compound, case, theory, remark, "ε(+1/0) − E_VBM, GaN [eV]"
S_N at an interfacial N dangling bond with three Ga back-bonds in SiO₂ on the polar faces of GaN, "1.1 Å inside GaN from interface 2, SiO₂/GaN on the (000-1) N face", hybrid DFT (HSE06), one site in one model; a metastable level; the carrier is trapped on other atoms nearby; this method missed its lab check, 0.44